* tetragonal LaPt2Zn2 [P4/mmm, #123]: r2SCAN (remark: without LO-TO splitting) top optical phonon 228 cm⁻¹
* orthorhombic V3Fe4Ga [Pmmm, #47]: PBEsol (remark: without LO-TO splitting) top optical phonon 322 cm⁻¹
* orthorhombic Fe2Pd3Ni3 [Pmmm, #47]: EAM (force field) (remark: without LO-TO splitting) top optical phonon 258 cm⁻¹
* orthorhombic Fe3PdPtNi7 [Pmmm, #47]: EAM (force field) (remark: without LO-TO splitting) top optical phonon 303 cm⁻¹
* Ga4AlN2As3 [R3m]: PET-MAD-S 1.6 (machine-learned potential) (remark: without LO-TO splitting) top optical phonon 638 cm⁻¹
* hexagonal MoPt7 [P-6m2, #187]: HISS (remark: without LO-TO splitting) top optical phonon 204 cm⁻¹
* tetragonal Mn2FeNi2CoAl2 [P-4m2, #115]: PET-OMat-S (machine-learned potential) (remark: without LO-TO splitting) top optical phonon 349 cm⁻¹
* rhombohedral ordered GeS0.5Te0.5 [R3m, #160], biaxial ε_∥ = +1.5%, (0001) plane: r2SCAN (remark: without LO-TO splitting) top optical phonon 225 cm⁻¹
* orthorhombic AgAu3In4O8 [Imm2, #44]: MACE-MPA-0 (machine-learned potential) (remark: without LO-TO splitting) top optical phonon 558 cm⁻¹
* monoclinic PtGe3SSe3 [Cm, #8]: PBEsol (remark: without LO-TO splitting) top optical phonon 247 cm⁻¹
* tetragonal Al5PtPd2 [I4/mmm, #139]: EAM (force field) (remark: without LO-TO splitting) top optical phonon 300 cm⁻¹
* orthorhombic Ti2Mo5Co [Pmmm, #47]: PET-OMat-S (machine-learned potential) (remark: without LO-TO splitting) top optical phonon 295 cm⁻¹